PET-OMAD-S (machine-learned potential) predicts that LaHfPt2 (Amm2) has a B_0 of 101 GPa.
As measured, InN (wurtzite, P63mc) has a bulk modulus of 144 GPa (X-ray diffraction). PBE+D3(BJ) gives InN (P63/mmc, no. 194) a B_0 of 155 GPa.
PET-MAD-S 1.6 (machine-learned potential) predicts that Sn3Si4Ge7 (R3m) has a B_0 of 64 GPa.
When Al (Fm-3m) is measured, the bulk modulus is 75.2 GPa (isothermal). r2SCAN+rVV10 predicts that Al (Fm-3m) has a B_0 of 94 GPa.